Computed values

Q: What does transition-state theory on r²SCAN+rVV10 (no better than guessing on published processes) give for the initial uptake of tricarbonyl(trimethylenemethane)ruthenium after the inhibitor 3-hexyne (100 Pa; a full layer wherever it stays) on a-MoO3 vs. a-SiO2 substrate pair (the former modeling Mo native oxide with 4.1 OH/nm², the latter with 4.1 OH/nm²) (precursor pressure at the surface 10 Pa) (remark: this method missed its lab check on sticking probabilities; first steps on ideal surfaces, not a film's selectivity; one patch of a glass that a learned potential made; the limits are for a further step that takes 1 s or no time; the reference surface relaxed to a lower form; the slab has a lower form; this approach missed its lab check on selectivity; uptake on oxidised Mo is rough)?
A: The lower limit of log10 of the uptake rate on oxidised Mo over that on SiO2 at 250 °C is -11.1, the lower limit of log10 of the uptake rate on oxidised Mo over that on SiO2 at 350 °C is -9.0, the upper bound on log10(rox-Mo/r_SiO2) at 250 °C is -9.6 and the upper bound on log10(rox-Mo/r_SiO2) at 350 °C is -5.8.